compound & case & method & remark & result \\
\hline
clean Si(001)-(2×1) with its surface layer replaced by Ge & reaction AsH3(g) → AsH2* + H* (dissociative adsorption) at the two atoms of one dimer (bare Ge and bare Ge), 2.36 nm² cell & transition-state theory on r2SCAN+rVV10 & this method missed its lab check on barriers & log10 r (r in s⁻¹ per free site), from the gas phase at 1 Torr and 400 °C 3.0; log10 r (r in s⁻¹ per free site), from the gas phase at 1 Torr and 600 °C 2.9; log10 r (r in s⁻¹ per free site), from the gas phase at 1 Torr and 800 °C 2.9; log10 r (r in s⁻¹ per free site), from the gas phase at 1 Torr and 1000 °C 2.9; log₁₀ of the first-order rate constant for reaction from the adsorbed state, in s⁻¹, at 400 °C 7.5; log₁₀ of the first-order rate constant for reaction from the adsorbed state, in s⁻¹, at 600 °C 8.6 \\
Cl-terminated Si(001)-(2×1) under +1.5% in-plane strain & reaction H2(g) + Cl* → H* + HCl(g) (exchange with a surface group; the two bonds swap partners) at a surface Si atom, 2.44 nm² cell & transition-state theory on HSE06-D3(BJ)//r2SCAN+rVV10 & not checked against measurements & log10 r (r in s⁻¹ per free site), from the gas phase at 1 Torr and 400 °C -10.1; log10 r (r in s⁻¹ per free site), from the gas phase at 1 Torr and 600 °C -6.8; log10 r (r in s⁻¹ per free site), from the gas phase at 1 Torr and 800 °C -4.7; log10 r (r in s⁻¹ per free site), from the gas phase at 1 Torr and 1000 °C -3.3 \\
otherwise hydrogen-terminated 4H-SiC(000$\bar{1}$) surface with steps one bilayer high & reaction H(g) + CH3* → CH2* + H2(g) (abstraction by a radical) at a surface Si atom at a step's edge, a neighbouring Si bears H, 2.62 nm² cell & transition-state theory on RPBE//r2SCAN+rVV10 & r2SCAN+rVV10 missed its lab check on barriers; a barrierless path may exist & log10 r (r in s⁻¹ per free site), from the gas phase at 1 Torr and 1100 °C 4.8; log10 r (r in s⁻¹ per free site), from the gas phase at 1 Torr and 1350 °C 4.9; log10 r (r in s⁻¹ per free site), from the gas phase at 1 Torr and 1600 °C 5.0 \\
α-cristobalite SiO$_{2}$(101) surface with a single-silanol density of 4.9 nm⁻² & reaction O-HfBr3* + H → O-HfBr2* + HBr (ligand's removal by a hydrogen atom; following O-H* + HfBr4 → O-HfBr3* + HBr; the grafted Hf is bonded to one O and one OH of the surface), 1.63 nm² cell & transition-state theory on rev-vdW-DF2//r2SCAN+rVV10 & not checked against measurements; a lower path may exist; the products lie above the transition state & log10 r (r in s⁻¹ per free site), from the gas phase at 1 Torr and 100 °C -0.8; log10 r (r in s⁻¹ per free site), from the gas phase at 1 Torr and 200 °C 0.4; log10 r (r in s⁻¹ per free site), from the gas phase at 1 Torr and 300 °C 1.2; log10 r (r in s⁻¹ per free site), from the gas phase at 1 Torr and 400 °C 1.8 \\
2×1 reconstruction of the clean Ge(001) surface & reaction GeH4(g) → GeH3* + H* (dissociative adsorption) at neighbouring atoms of two dimers in one row (bare Ge and bare Ge), 2.56 nm² cell & transition-state theory on HSE06-D3(BJ)//r2SCAN+rVV10 & r2SCAN+rVV10 missed its lab check on barriers & log10 r (r in s⁻¹ per free site), from the gas phase at 1 Torr and 300 °C 0.5; log10 r (r in s⁻¹ per free site), from the gas phase at 1 Torr and 400 °C 0.9; log10 r (r in s⁻¹ per free site), from the gas phase at 1 Torr and 500 °C 1.2; log₁₀ of the first-order rate constant for reaction from the adsorbed state, in s⁻¹, at 300 °C 6.1; log₁₀ of the first-order rate constant for reaction from the adsorbed state, in s⁻¹, at 400 °C 7.0; log₁₀ of the first-order rate constant for reaction from the adsorbed state, in s⁻¹, at 500 °C 7.7 \\